Computed values

We ran r2SCAN+rVV10 on a free-standing (111) film of 5 cation layers cut from polar orthorhombic (Pca21) Hf0.5Zr0.5O2 (polar axis c, Hf and Zr in alternate planes, with 4 H2O taken up on each face and 1 × (H⁺ taken off on the positive face and H⁺ added on the negative face) per 45 Å² cell) (remark: not checked against measurements) and found that its mean cation–O bond length for 3-coordinate O on the negatively polarized surface is 2.12 angstrom, its average Bader charge of 3-fold cation-coordinated oxygen at the negatively polarized surface is -1.32 e, its mean cation–O bond length for 4-coordinate O on the negatively polarized surface is 2.17 angstrom, its average Bader charge of 4-fold cation-coordinated oxygen at the negatively polarized surface is -1.34 e, its average M–OH bond length for OH attached to 1 metal center at the P− surface is 2.19 angstrom and its avg. Bader partial charge of OH (bound to 1 cation, negative polar surface) is -0.69 e. We ran RPBE//rev-vdW-DF2 on an adlayer of RhCp on Si-terminated MnP-type RhSi(011) (axes b < a < c) (1.58 nm² of surface per periodic cell) (remark: not checked against measurements) and found that its mean formation energy per adsorbate at 0.6 per nm², against Rh(s), CH4(g) and H2(g) is 5.38 eV, its mean formation energy per adsorbate at 1.3 per nm², against Rh(s), CH4(g) and H2(g) is 5.45 eV, its mean formation energy per adsorbate at 1.9 per nm², against Rh(s), CH4(g) and H2(g) is 5.48 eV, its mean formation energy per adsorbate at 2.5 per nm², against Rh(s), CH4(g) and H2(g) is 5.52 eV, its mean formation energy per adsorbate at 3.2 per nm², against Rh(s), CH4(g) and H2(g) is 6.03 eV and its mean formation energy per adsorbate at 3.8 per nm², against Rh(s), CH4(g) and H2(g) is 6.48 eV. We ran HSE06 ΔSCF on a C atom (bonded to 1 H at 1.09 Å and 3 Si at 1.86 to 1.87 Å; 0.8 Å into the 4H-SiC from the interface at the C face (000-1) of 4H-SiC) in a stack of SiO2 on the polar faces of 4H-SiC (model 2) (remark: atoms' shifts narrowly missed their lab check; one small model of the interface) and found that its C 1s BE shift (reference: mean peak position inside the 4H-SiC) is 0.24 eV. We ran r²SCAN on a Ga atom (neighbours O at 1.83, 1.88 and 1.96 Å; H at 1.52 Å; nearest metal In at 3.08 Å; 1.52 Å from the defect) at an O vacancy holding two H (charge 0; as two H on metals; the missing O was bonded to 2 In and 1 Ga; nearest metals Ga at 1.8 Å, In at 2.3 Å, Zn at 2.8 Å, In at 2.9 Å and Zn at 3.5 Å) in a-InGaZnO4 obtained at a quenching rate of 270 K ps⁻¹ (remark: not checked against measurements; a learned potential made the glass; includes a lasting rearrangement of the glass; with the core hole its sign may differ) and found that its initial-state Ga 1s core-level shift (CLS) from the mean Ga binding energy in the defect-free film is 0.02 eV and its change in the atom's initial-state Ga 1s binding energy on introducing the defect is -0.35 eV.